Computed values

HSE06 on r2SCAN geometries run on 4H-SiC (P63mc) doped with manganese to 1.3×10²¹ cm⁻³ (2.78% of the silicon sites), r2SCAN cell dimensions of the dopant-free crystal, periodic neutral dopants, k site 4-fold coordinated by C, local point group 3m, spin-orbit effects excluded (remark: not checked against measurements; another form is close in energy, and other methods may prefer it) finished: average energy of the lowest minority-spin Mn d-like level in the conduction band referenced to the VBM = 4.04 eV, lower edge of the lowest minority-spin Mn d band in the conduction band relative to the VBM = 3.71 eV, top of the lowest spin-minority Mn d-derived band in the CB, measured from the VBM = 4.34 eV, occupancy of the lowest Mn d level in the conduction band, minority spin = 0.0 %, share on Mn of the lowest minority-spin Mn d level in the conduction band = 66 %